trisilylamine adsorbed on amorphous SiO2 with 4.1 OH per nm², non-dissociative adsorption, θ = 0.69 nm⁻² by r2SCAN+rVV10 (remark: one small patch, and a learned potential made the glass; the surface is metastable, as it has a lower form) => E$_{def}$(surface) 0.03 eV, molecular deformation energy on adsorption 0.04 eV, interaction energy between the distorted adsorbate and distorted surface -0.76 eV, non-local dispersion part of the adsorption energy -0.48 eV
trisilylamine adsorbed on Ir(111), with a quarter layer of O in fcc hollows (2×2), non-dissociative adsorption, θ = 0.98 nm⁻² by r2SCAN+rVV10 (remark: at best metastable, as a reacted form is lower in r2SCAN+rVV10) => E$_{def}$(surface) 0.20 eV, molecular deformation energy on adsorption 0.58 eV, interaction energy between the distorted adsorbate and distorted surface -1.61 eV, non-local dispersion part of the adsorption energy -0.73 eV
adsorption system of BCl$_{3}$ on hydroxylated HfO$_{2}$($\bar{1}$11) (monoclinic phase), 2.3 terminal and 2.3 bridging OH nm^-2, non-dissociative adsorption, θ = 0.76 nm⁻² by r2SCAN+rVV10 (remark: a bond of the surface opens) => E$_{def}$(surface) 1.67 eV, molecular deformation energy on adsorption 2.43 eV, interaction energy between the distorted adsorbate and distorted surface -6.48 eV, non-local dispersion part of the adsorption energy -0.44 eV, ΔZPE of adsorption 0.03 eV, largest harmonic wavenumber of the adsorbed species 1136 cm^-1
C$_{2}$H$_{6}$ adsorbed on AlN(0001) with NH$_{2}$ on 3/4 of the top Al atoms and NH$_{3}$ on the remaining 1/4, non-dissociative adsorption, θ = 1.00 nm⁻² by r2SCAN+rVV10 (remark: the slab has an unscreened polarization field) => E$_{def}$(surface) 0.00 eV, molecular deformation energy on adsorption 0.00 eV, interaction energy between the distorted adsorbate and distorted surface -0.21 eV, non-local dispersion part of the adsorption energy -0.14 eV
DMAC (AlMe2Cl) on bare RuAl(110), non-dissociative adsorption, θ = 1.00 nm⁻² by r2SCAN+rVV10 (remark: at best metastable, as a reacted form is lower in r2SCAN+rVV10) => E$_{def}$(surface) 0.27 eV, molecular deformation energy on adsorption 1.42 eV, interaction energy between the distorted adsorbate and distorted surface -3.90 eV, non-local dispersion part of the adsorption energy -0.47 eV
SiMe3F adsorbed on bare Cu(111), coverage 1.14 per nm², intact by r2SCAN+rVV10 => E$_{def}$(surface) 0.01 eV, molecular deformation energy on adsorption 0.02 eV, interaction energy between the distorted adsorbate and distorted surface -0.51 eV, non-local dispersion part of the adsorption energy -0.34 eV
Ti(OMe)4 adsorbed on bare Rh(111), non-dissociative adsorption, θ = 1.01 nm⁻² by r2SCAN+rVV10 => E$_{def}$(surface) 0.20 eV, molecular deformation energy on adsorption 2.61 eV, interaction energy between the distorted adsorbate and distorted surface -5.33 eV, non-local dispersion part of the adsorption energy -1.01 eV
B2H6 adsorbed on bare MgO(100), coverage 0.71 per nm², intact by r2SCAN+rVV10 (remark: at best metastable, as a reacted form is lower in r2SCAN+rVV10) => E$_{def}$(surface) 0.01 eV, molecular deformation energy on adsorption 0.01 eV, interaction energy between the distorted adsorbate and distorted surface -0.35 eV, non-local dispersion part of the adsorption energy -0.17 eV
Ta(NMe2)5 adsorbed on Si(100)-(2×1), with one Cl on each dimer atom, non-dissociative adsorption, θ = 0.85 nm⁻² by r2SCAN+rVV10 (remark: the gap nearly closes, so it's sensitive to the cell and method) => E$_{def}$(surface) 0.01 eV, molecular deformation energy on adsorption 0.02 eV, interaction energy between the distorted adsorbate and distorted surface -0.69 eV, non-local dispersion part of the adsorption energy -0.57 eV
HCOOH/β-Ga$_{2}$O$_{3}$(010) adsorption system, bare surface, non-dissociative adsorption, θ = 0.73 nm⁻² by r2SCAN+rVV10 (remark: the surface is metastable, as it has a lower form; at best metastable, as a reacted form is lower in r2SCAN+rVV10; a bond of the surface opens) => E$_{def}$(surface) 2.11 eV, molecular deformation energy on adsorption 2.17 eV, interaction energy between the distorted adsorbate and distorted surface -6.47 eV, non-local dispersion part of the adsorption energy -0.22 eV, ΔZPE of adsorption 0.09 eV, largest harmonic wavenumber of the adsorbed species 3029 cm^-1
dicobalt hexacarbonyl tert-butylacetylene adsorbed on 4H-SiC(0001), with one H on each top Si atom, non-dissociative adsorption, θ = 0.64 nm⁻² by r2SCAN+rVV10 => E$_{def}$(surface) 0.01 eV, molecular deformation energy on adsorption 0.00 eV, interaction energy between the distorted adsorbate and distorted surface -0.60 eV, non-local dispersion part of the adsorption energy -0.54 eV
SiH$_{4}$ on fluorinated α-Al$_{2}$O$_{3}$(0001) (5.1 terminal and 5.1 bridging F per nm²), non-dissociative adsorption, θ = 0.73 nm⁻² by r2SCAN+rVV10 => E$_{def}$(surface) 0.03 eV, molecular deformation energy on adsorption 0.01 eV, interaction energy between the distorted adsorbate and distorted surface -0.37 eV, non-local dispersion part of the adsorption energy -0.16 eV, ΔZPE of adsorption 0.06 eV, largest harmonic wavenumber of the adsorbed species 2266 cm^-1
N$_{2}$O/m-ZrO$_{2}$($\bar{1}$11) adsorption system, fluorinated surface with 18.0 fluorine atoms/nm², non-dissociative adsorption, θ = 0.75 nm⁻² by r2SCAN+rVV10 (remark: the surface is metastable, as it has a lower form) => E$_{def}$(surface) 0.11 eV, molecular deformation energy on adsorption 0.01 eV, interaction energy between the distorted adsorbate and distorted surface -0.50 eV, non-local dispersion part of the adsorption energy -0.20 eV, ΔZPE of adsorption 0.03 eV, largest harmonic wavenumber of the adsorbed species 2359 cm^-1
HI adsorbed on Ru(0001)-(2×2)-O with 0.25 ML O in hcp hollows, non-dissociative adsorption, θ = 0.99 nm⁻² by r2SCAN+rVV10 (remark: at best metastable, as a reacted form is lower in r2SCAN+rVV10) => E$_{def}$(surface) 0.03 eV, molecular deformation energy on adsorption 0.01 eV, interaction energy between the distorted adsorbate and distorted surface -1.08 eV, non-local dispersion part of the adsorption energy -0.32 eV, ΔZPE of adsorption 0.04 eV, largest harmonic wavenumber of the adsorbed species 2110 cm^-1
AlEt3 adsorbed on bare Ti(0001), non-dissociative adsorption, θ = 0.84 nm⁻² by r2SCAN+rVV10 (remark: the slab's magnetism is unchecked; the slab's magnetism is probably much exaggerated; at best metastable, as a reacted form is lower in r2SCAN+rVV10) => E$_{def}$(surface) 0.53 eV, molecular deformation energy on adsorption 2.98 eV, interaction energy between the distorted adsorbate and distorted surface -5.88 eV, non-local dispersion part of the adsorption energy -0.70 eV
HF adsorbed on Ge(111), with one H on each top Ge atom, coverage 0.80 per nm², intact by r2SCAN+rVV10 => E$_{def}$(surface) 0.02 eV, molecular deformation energy on adsorption 0.01 eV, interaction energy between the distorted adsorbate and distorted surface -0.19 eV, non-local dispersion part of the adsorption energy -0.06 eV, ΔZPE of adsorption 0.04 eV, largest harmonic wavenumber of the adsorbed species 3766 cm^-1